crystal, symmetry, case, functional, remark, result, measured
NiO, Fm-3m, "-3% biaxial strain in the (110) plane, other dimensions held", PBE, -, density of states within about 0.2 eV of the Fermi energy 0.651 states/eV per atom; Fermi-surface average of v_F 3.356 10⁵ m/s; spin polarisation near the Fermi level -1.01 %; largest on-site spin moment 1.317 μ_B; strain energy per atom 21.47 meV per atom; mean biaxial stress (tension positive) -12.66 GPa, "unstrained NiO (rock salt, Fm-3m): ordered moment 2 μB (for Ni)"
WSe2, -, two-dimensional (2D) nanosheet, PW91, -, ionization potential (IP) 5.17 eV, -
KLaZrNbO6, F-43m, at 10 GPa, PBEsol, -, average volume per atom 12.8 Å3/atom, -
cubic VSe2, Pa-3, -, LDA, doubtful: it includes the strain energy of another functional's geometry, energy relative to the 1T phase 291.5 meV per atom, -